Computed values

## amorphous indium gallium zinc oxide with an atomic ratio of In:Ga:Zn = 1:1:2, O atom (bonded to 2 In and 2 Zn at 2.03 to 2.20 Å), defect-free quenched configuration #4
DFT (r2SCAN) results
remark: such values missed their lab check; a learned potential made the glass; the sign means little, as η is near 1
C_Q (e²qQ/h) of ¹⁷O: -1.68 MHz
electric field gradient asymmetry parameter: 0.99